Task: estimate the r²SCAN+rVV10 result for a shorted capacitor of polar (Pca21) Hf0.5Zr0.5O2 (001) between O-ended IrO2(100) electrodes (8 cation planes thick, ordered alloy, rutile IrO2 strained to fit the film, abrupt single-domain model, polarization counted from cubic fluorite, with 1 O added for each outermost cation at its top interface, polarized away from the top interface) (remark: not checked against measurements; the film became distorted at an interface).
Answer: internal electric field along the film normal (positive along the polarization) -11.4 MV/cm